crystal  space group  functional  magnetization M [μB/atom]
tetragonal Ba2YAgO3Te  P4/nmm, No. 129  r2SCAN  0.00